DFT results

* ZrI4 adsorbed on the hydroxylated α-Al2O3 (0001) surface (15.3 bridging OH nm⁻²), coverage 0.73 per nm², intact: r2SCAN+rVV10 (remark: not checked against measurements) adsorption energy (negative if bound) -2.80 eV
* Si4O5N2/Si(001) interface, Si atom (bonded to 1 O at 1.70 Å and 2 Si at 2.44 to 2.46 Å; 1.3 Å from the defect's centre; 1.7 Å into the Si from the interface) at a Si vacancy (charge 0; 0.6 Å into the Si from the interface) in a stack: HSE06 ΔSCF (remark: atoms' shifts narrowly missed their lab check; one small model of the interface; atoms move off their sites; the frozen core made Si's shifts 12% too large in test molecules) core-level Si 2p binding-energy shift (relative to the same atom without the defect) 1.79 eV
* process Cl2 + Si(OH)3(SiH3) → SiCl(OH)3 + SiH3Cl in the aqueous phase, undissociated molecules at 1 mol/L in pure water, no explicit solvent: ωB97M-V/C-PCM//B3LYP-D4 (remark: checked against only a few measurements) Gibbs energy of reaction at 25 °C -389.5 kJ/mol
* isolated neutral Br–Ta atom pair, lowest electronic state found, relative to the separate atoms: scalar-relativistic PBE0 (remark: not checked against measurements; lacks spin-orbit coupling, which matters here) interaction energy (1.8 Å apart) 2.391 eV, interaction energy (2 Å apart) -1.849 eV, interaction energy (2.2 Å apart) -3.481 eV
* polar orthorhombic (Pca21) Hf0.5Zr0.5O2 with Sr on 3.12% of the cation sites and compensating vacancies on 1.56% of the O sites, (001) film at 0% biaxial strain, one quasi-random Zr16Hf15SrO63 cell: r2SCAN+rVV10 (remark: not checked against measurements) mean static permittivity (at fixed strain) 23.1, static permittivity normal to the film (at fixed strain) 24.8, mean optical permittivity 4.84, static permittivity along the long axis a (at fixed strain) 20.3, static permittivity along b (at fixed strain) 24.3, static permittivity along the polar axis c (at fixed strain) 24.8
* polar orthorhombic ZrO2 (space group Pca2_1) with 6.25% of the cations replaced by In and 6.25% by Ta, stress-free, one quasi-random Zr28In2Ta2O64 cell, lowest unconstrained path found for polarization reversal in 32 formula units: HSE06 on r2SCAN+rVV10 geometries (remark: not checked against measurements) switching barrier 37.1 meV per formula unit
* polar orthorhombic (Pca21) HfO2 with Y on 12.5% of the cation sites and compensating vacancies on 3.12% of the O sites, (001) film at 0% biaxial strain, one quasi-random Hf28Y4O62 cell, single domain, axis 1 the long one and 3 along the polarization as counted from fluorite: DFT (LDA) (remark: not checked against measurements) piezoelectric constant e33 -0.83 C/m², piezoelectric constant e31 0.21 C/m², piezoelectric constant e32 -0.96 C/m², piezoelectric constant e15 0.33 C/m², piezoelectric constant e24 0.75 C/m²
* TiN(111), with a full layer of O in the places of the next N, and H on one O in three, C atom (in C4HF5, which has no bond to the surface; bonded to 2 C and F) of reacted hexafluorobutadiene (split into C4HF5 (with H from the slab, with no bond to the surface) and HF (with H from the slab, with no bond to the surface)), coverage 1.08 per nm²: r2SCAN on r2SCAN+rVV10 geometries (remark: an idealized termination; other products may be lower) Bader charge of C (ground state) 0.80 e
* elementary step CH3C(NH)NH2* → CH3C(N)NH2* + H* at the Al/Co-terminated (110) surface of CoAl: harmonic transition-state theory on optB88-vdW//rev-vdW-DF2 (remark: the same calculation in rev-vdW-DF2 missed its lab check on barriers) log10 of the forward rate constant in s⁻¹ (200 °C) 9.7, log10 of the forward rate constant in s⁻¹ (300 °C) 10.3, log10 of the forward rate constant in s⁻¹ (400 °C) 10.8, log10 of the backward rate constant in s⁻¹ (300 °C, per site at unit coverages) 0.9, log10 of the reaction probability per collision from the gas (300 °C) 0.0
* perovskite SrTiO3/CaTiO3 (111) superlattice, 3 and 1 cation planes in turn, stress-free, space group R3, pseudocubic axes a ≤ b ≤ c, single domain at 0 K and fixed strain: DFT-PBEsol (remark: the same calculation in r2SCAN+rVV10 missed its lab check; functionals disagree on how polar it is; seems to include a switch that may be irreversible; the cell is polar, so this may be a frozen ferroelectric's response; omits the quantum motion that keeps real SrTiO3 non-polar) permittivity between fields of ±1 MV/cm (normal to the layers) 404, polarization induced by 1 MV/cm (normal to the layers, in the stiffer sense) 6.07 μC/cm², energy density stored at 1 MV/cm (normal to the layers, in the stiffer sense) 2.85 J/cm³, polarization induced by 1 MV/cm (normal to the layers, in the softer sense) 65.29 μC/cm², energy density stored at 1 MV/cm (normal to the layers, in the softer sense) 2.81 J/cm³
* oxygen vacancy in amorphous In–Ga–O (In:Ga = 2:1), 180-atom sample no. 6, Fermi level at the conduction band minimum, against ½O2: DFT (r2SCAN) (remark: a learned potential made the glass; not checked against measurements; corrected for the glass's own relaxation) formation energy at the most stable site (charge +2) 1.26 eV
* substitutional H at the O site in an amorphous SiO2 stack between Ru(0001) electrodes with 1.1 extra O/nm², 1.3 Å from the electrode's outer plane at interface 1, at a site bonded to 1 Ru + 1 Si, 10.5×10¹³ per cm²: DFT-PBEsol (remark: one site in one model; the defect moves or rebonds away from this site; not checked against measurements) formation energy at the electrode's Fermi level (against H2 molecules and O2 molecules) 2.55 eV
* rutile TiO2, point defect Ga_Ti, charge -1, atom: O with 2 Ti at 1.90 to 1.94 Å and 1 Ga at 1.97 Å, 2.0 Å from the defect: r2SCAN ΔSCF (remark: such values missed their lab check) core-level O 1s binding-energy shift (relative to the perfect crystal) -0.04 eV, initial-state part of the O 1s shift (relative to the perfect crystal) -0.14 eV, final-state (screening) part of the O 1s shift (relative to the perfect crystal) 0.10 eV
* ZnO, point defect Co_Zn, in its lowest form at each charge: hybrid DFT (HSE06) (remark: not checked against measurements) lowest principal value of the elastic dipole (positive if it expands the crystal) (charge 0) 0.1 eV, middle principal value of the elastic dipole (positive if it expands the crystal) (charge 0) 0.2 eV, highest principal value of the elastic dipole (positive if it expands the crystal) (charge 0) 0.2 eV
* the aqueous cleavage of the Ge-N bond of Ge(OH)3-NH2 (a cluster model of the oxidised surface of a nitride of Ge) by F⁻, 3 further explicit waters, etchant at 1 mol/L, associative path: ωB97M-V/SMD//B3LYP-D4 (remark: this method missed its lab check) electronic energy of the third intermediate relative to the separated reactants (adduct) -57.2 kJ/mol, electronic energy of the fourth transition state relative to the separated reactants (Ge-N breaks) -35.0 kJ/mol, electronic energy of the product complex relative to the separated reactants -82.3 kJ/mol
* rutile GeO2 in P42/mnm, point defect As_Ge, in its lowest form at each charge: DFT (r2SCAN) (remark: not checked against measurements) relaxation volume (charge +1, Fermi level at the valence band top) -0.6 Å³, relaxation volume (charge +1, Fermi level at the conduction band bottom) 7.6 Å³, slope of the formation energy with tensile biaxial strain in the (001) plane (charge +1, Fermi level at the valence band top) 1 meV/%, slope of the formation energy with tensile strain under uniaxial stress along [100] (charge +1, Fermi level at the valence band top) 0 meV/%
* wz-GaN:Zn,Zr with 4.17% Zn and 4.17% Zr as percentages of all cation sites, stress-free, one quasi-random Ga44Zn2Zr2N48 cell: r2SCAN+rVV10 mean Bader charge of Ga 1.66 e, mean Bader charge of Zn 1.11 e, mean Bader charge of Zr 2.31 e, mean Bader charge of N -1.67 e
* clean Cu(111) vs. amorphous SiO2 with 4.1 OH/nm², initial uptake of pentakis(dimethylamido)tantalum after the inhibitor (dimethylamino)trimethylsilane (100 Pa; a layer with a one-molecule gap in each cell wherever it stays), precursor at 10 Pa: transition-state theory on r2SCAN+rVV10 (no better than guessing on published processes) (remark: this method missed its lab check on sticking probabilities; first steps on ideal surfaces, not a film's selectivity; one patch of a glass that a learned potential made; the slab has a lower form; this approach missed its lab check on selectivity; uptake on Cu(111) may be too high; uptake on SiO2 may be too high) log10 of the uptake rate on Cu(111) over that on SiO2 (150 °C) 9.2, log10 of the uptake rate on Cu(111) over that on SiO2 (250 °C) 9.0
* Ta in Im-3m, in tension along [111], other stresses relaxed: DFT (r2SCAN) (remark: the structure may change to another form before the highest stress; past the first instability in r2SCAN) shortest Ta-Ta distance (among the unstrained crystal's neighbours, at the highest stress) 2.79 Å, longest Ta-Ta distance (among the unstrained crystal's neighbours, at the highest stress) 3.93 Å
* Hf5NiSb3 in P63/mcm, r2SCAN structure: r2SCAN with spin–orbit coupling mean Fermi velocity 3.74 ×10⁵ m/s
* bixbyite In2O3 in Ia-3, point defect Co_In, S6-symmetric In site, neutral, 1e20 defects/cm³: r2SCAN + T-matrix and Boltzmann transport (remark: this method missed its lab check) reduction of the lattice thermal conductivity at 300 K 5.2 %, added thermal resistivity at 300 K 4.1 m K/kW
* wurtzite Al0.67Sc0.33N doped with 12.5% Lu on the cation sites, stress-free, one quasi-random Al26Sc16Lu6N48 cell, single domain: DFT (r2SCAN) (remark: not checked against measurements) elastic constant C11 277 GPa, elastic constant C12 149 GPa, elastic constant C13 132 GPa, elastic constant C33 175 GPa, elastic constant C44 102 GPa
* gas-phase ion-pair formation e⁻ + Mn(allyl) → Mn⁺ + allyl⁻ + e⁻: PBE0-D3(BJ)//ωB97X-D3(BJ) (remark: not checked against measurements) thermochemical threshold energy at 0 K 8.00 eV
* gas-phase reaction Al(iPr-amd)Cl2 → AlCl2 + iPr-amd, iPr-amd: N,N'-diisopropylacetamidinate: PBE0-D3(BJ) (remark: not checked against measurements) reaction enthalpy at 298 K 512.6 kJ/mol, reaction entropy at 298 K and 1 bar 202 J/(mol K)
* C-type Y2O3, Ge_Y-N_O associate, charge +4, C1 symmetry, local vibrational mode: the 2nd highest of 4 found about its light atoms, an asymmetric O-N-O stretch: DFT (r2SCAN) (remark: its lab check passed, but had no case like this) harmonic wavenumber 699 cm-1, harmonic wavenumber (¹⁵N in place of ¹⁴N at the defect's N) 694 cm-1, harmonic wavenumber (¹⁸O in place of ¹⁶O at a nearby O) 693 cm-1
* AlAs in F-43m, (111) coherent twin boundary, a rotation twin, under 3% compressive strain along the plane's normal, counting the work against that constant stress, repeated every 35 Å: TASK on r2SCAN geometries (remark: not checked against measurements; a shift away from the gap comes only from the repetition) calculated band gap narrowing -0.052 eV, valence band edge relative to the perfect crystal's 0.000 eV, conduction band edge relative to the perfect crystal's 0.052 eV
* Si, V_Si-H_i associate, charge +1, atom: Si with 1 H at 1.48 Å and 3 Si at 2.34 Å, 1.5 Å from the defect: r2SCAN ΔSCF (remark: such values missed their lab check; one k-point can split like atoms by about 0.3 eV; the frozen core may make Si's shifts 10 to 20% too large) initial-state part of the Si 2p shift (relative to the perfect crystal) -0.09 eV, final-state (screening) part of the Si 2p shift (relative to the perfect crystal) 0.15 eV
* amorphous SiO2 with 4.1 OH per nm², carrying the product of O-H* + Ru(EtCp)(dmpd) → O-Ru(EtCp)* + Hdmpd, H2 adsorbed, 1.45 nm² cell, gas at 10 Pa: transition-state theory on ωB97M-V//r2SCAN+rVV10 (remark: not checked against measurements; one patch of a glass that a learned potential made; the precursor's own reaction is doubtful; the slab has a lower form) log10 of the equilibrium fractional coverage by the intact molecule, ignoring reactions (250 °C) -7.0
* germanium (100) surface, 2×1 dimer reconstruction, with one hydrogen atom on each dimer atom, reaction BuSH → SBu* + H* (by S-H scission; BuSH = butanethiol), 1.28 nm² cell: r2SCAN+rVV10 H-Ge distance at the transition state (a bond that the reaction forms) 2.75 Å, S-Ge distance at the transition state (a bond that the reaction forms) 2.50 Å, S-H distance at the transition state (a bond that the reaction breaks) 1.35 Å, lower bound on the transition state's imaginary frequency 129 cm-1, zero-point correction to the transition-state energy (relative to the separated reactants) 0.00 eV
* dissociation of adsorbed AlBr into adsorbed Al and Br on W(110): RPBE//rev-vdW-DF2 (remark: an earlier saddle may be higher) activation barrier from the adsorbed reactant 0.63 eV, energy of the transition state relative to the gas-phase reactant -1.89 eV
* Si3N4 in P63/m, β-Si3N4-type structure, in compression along [2-1-10], other stresses relaxed: DFT (r2SCAN) (remark: the structure may change to another form before the highest stress) true compressive stress (at 25.5% compressive strain) 54.8 GPa
* wz-AlN:Mg,Si with 16.7% Mg and 16.7% Si as percentages of all cation sites, (0001) film at 0% biaxial strain, one quasi-random Al32Mg8Si8N48 cell, single domain: DFT-PBEsol (remark: not checked against measurements) elastic constant C11 347 GPa, elastic constant C12 129 GPa, elastic constant C13 104 GPa, elastic constant C33 321 GPa, elastic constant C44 103 GPa